Simulation summary

According to r2SCAN+rVV10, Ba<sub>3</sub>AcSb<sub>3</sub> (space group Cc, no. 9) has a ⟨q<sub>Bader</sub>⟩(Ba) of 1.26 e, a ⟨q<sub>Bader</sub>⟩(Ac) of 1.71 e and a ⟨q<sub>Bader</sub>⟩(Sb) of -1.82 e.
At the DFT (r2SCAN) level, Hf<sub>2</sub>WNi (space group P4/mmm, no. 123) shows a ⟨q<sub>Bader</sub>⟩(Hf) of 1.27 e, a ⟨q<sub>Bader</sub>⟩(W) of -1.31 e and a ⟨q<sub>Bader</sub>⟩(Ni) of -1.23 e.
At the DFT (r2SCAN) level, Pd2Au3Zn4 (space group C2/m) shows a ⟨q<sub>Bader</sub>⟩(Pd) of -0.32 e, a ⟨q<sub>Bader</sub>⟩(Au) of -0.53 e and a ⟨q<sub>Bader</sub>⟩(Zn) of 0.56 e.
At the DFT (r2SCAN) level, Hf<sub>4</sub>CoRu<sub>3</sub> (space group Pmmm, no. 47) shows a ⟨q<sub>Bader</sub>⟩(Hf) of 1.52 e, a ⟨q<sub>Bader</sub>⟩(Co) of -1.09 e and a ⟨q<sub>Bader</sub>⟩(Ru) of -1.67 e.
At the DFT (r2SCAN) level, In2SiF6 (space group P-3m1) shows a ⟨q<sub>Bader</sub>⟩(In) of 0.96 e, a ⟨q<sub>Bader</sub>⟩(Si) of 3.41 e and a ⟨q<sub>Bader</sub>⟩(F) of -0.89 e.
At the DFT (r2SCAN) level, Sc7Mg2 (space group P-31m) shows a ⟨q<sub>Bader</sub>⟩(Mg) of -0.60 e.
According to r2SCAN+rVV10, C<sub>9</sub>H<sub>16</sub>N<sub>2</sub>O<sub>3</sub> (space group P-1, no. 2) has a ⟨q<sub>Bader</sub>⟩(C) of 0.52 e, a ⟨q<sub>Bader</sub>⟩(H) of 0.12 e, a ⟨q<sub>Bader</sub>⟩(O) of -1.29 e and a ⟨q<sub>Bader</sub>⟩(N) of -1.34 e.
According to DFT (r2SCAN), Ti<sub>3</sub>Pt (space group Pm-3n, no. 223) has a ⟨q<sub>Bader</sub>⟩(Ti) of 0.93 e and a ⟨q<sub>Bader</sub>⟩(Pt) of -2.80 e.
At the DFT (r2SCAN) level, La<sub>2</sub>IrPdZn (space group P4/nmm, no. 129) shows a ⟨q<sub>Bader</sub>⟩(La) of 1.42 e, a ⟨q<sub>Bader</sub>⟩(Ir) of -1.70 e, a ⟨q<sub>Bader</sub>⟩(Pd) of -1.26 e and a ⟨q<sub>Bader</sub>⟩(Zn) of 0.11 e.
At the DFT (r2SCAN) level, ScTiP<sub>2</sub> (space group R-3m, no. 166) shows a ⟨q<sub>Bader</sub>⟩(Sc) of 1.65 e, a ⟨q<sub>Bader</sub>⟩(Ti) of 1.58 e and a ⟨q<sub>Bader</sub>⟩(P) of -1.62 e.
At the r2SCAN+rVV10 level, RbSH·H<sub>2</sub>O (space group Cmc2<sub>1</sub>, no. 36) shows a ⟨q<sub>Bader</sub>⟩(Rb) of 0.86 e, a ⟨q<sub>Bader</sub>⟩(O) of -1.28 e, a ⟨q<sub>Bader</sub>⟩(H) of 0.35 e and a ⟨q<sub>Bader</sub>⟩(S) of -0.65 e.
At the DFT (r2SCAN) level, Mn<sub>3</sub>FeAsP<sub>3</sub> (space group Pm, no. 6) shows a ⟨q<sub>Bader</sub>⟩(Mn) of 0.73 e, a ⟨q<sub>Bader</sub>⟩(Fe) of 0.43 e, a ⟨q<sub>Bader</sub>⟩(As) of -0.49 e and a ⟨q<sub>Bader</sub>⟩(P) of -0.71 e.
According to DFT (r2SCAN), YAg<sub>6</sub>Al<sub>6</sub> (space group Immm, no. 71) has a ⟨q<sub>Bader</sub>⟩(Y) of 1.68 e, a ⟨q<sub>Bader</sub>⟩(Ag) of -0.96 e and a ⟨q<sub>Bader</sub>⟩(Al) of 0.68 e.
At the DFT (r2SCAN) level, CaLa<sub>2</sub>Mg<sub>3</sub> (space group P4/mmm, no. 123) shows a ⟨q<sub>Bader</sub>⟩(Ca) of 1.21 e, a ⟨q<sub>Bader</sub>⟩(La) of 0.64 e and a ⟨q<sub>Bader</sub>⟩(Mg) of -0.83 e.
According to r2SCAN+rVV10, CaZnBi2 (space group I4/mmm) has a ⟨q<sub>Bader</sub>⟩(Ca) of 1.39 e, a ⟨q<sub>Bader</sub>⟩(Zn) of 0.14 e and a ⟨q<sub>Bader</sub>⟩(Bi) of -0.76 e.
At the DFT (r2SCAN) level, YSc<sub>2</sub>AgO (space group P4/mmm, no. 123) shows a ⟨q<sub>Bader</sub>⟩(Y) of 1.51 e, a ⟨q<sub>Bader</sub>⟩(Sc) of 1.35 e, a ⟨q<sub>Bader</sub>⟩(Ag) of -2.60 e and a ⟨q<sub>Bader</sub>⟩(O) of -1.60 e.